NbTe4(100)/Ho(10-10) interface by r2SCAN+rVV10 → interfacial work of separation 3.29 J/m², closest atomic contact across the interface 2.84 Å, ΔΦ (NbTe4 relative to Ho) 1.28 eV
Ga2InN3 (Cm) by r2SCAN+rVV10 → net magnetic moment μ 0.00 μB/atom
F-43m ZnS(110) on C2/m Zn2V2O7(021) by r2SCAN+rVV10 → interfacial work of separation 0.658 J/m², closest atomic contact across the interface 2.04 Å, interfacial dipole energy -0.195 eV
Sr2NI(0001) with a TaSi2(0001) overlayer by r2SCAN+rVV10 with HSE06 band edges (remark: this method failed a lab check: a barrier's change between two metals on one substrate) → n-type barrier height 0.538 eV, p-type barrier height 2.26 eV